Computed values

harmonic transition-state theory on rev-vdW-DF2 predicts that the elementary step MoO2F* + * → MoO2* + F* on Mo(110) (remark: this method missed its lab check on barriers) has a base-10 logarithm of the forward reaction rate constant in s⁻¹ at 200 °C of 5.1, a base-10 logarithm of the forward reaction rate constant in s⁻¹ at 300 °C of 6.3, a base-10 logarithm of the forward reaction rate constant in s⁻¹ at 400 °C of 7.1 and a lg(k_rev/s⁻¹) at 300 °C, site-normalised, unit coverages of 7.7.
harmonic transition-state theory on RPBE//rev-vdW-DF2 predicts that the elementary step CH3C(O)2CHC(CH2)O* + * → CH3C(O)2CHC(CH)O* + H* on Ru(10-15) has a base-10 logarithm of the forward reaction rate constant in s⁻¹ at 200 °C of 2.7, a base-10 logarithm of the forward reaction rate constant in s⁻¹ at 300 °C of 4.6, a base-10 logarithm of the forward reaction rate constant in s⁻¹ at 400 °C of 5.9 and a lg(k_rev/s⁻¹) at 300 °C, site-normalised, unit coverages of 5.7.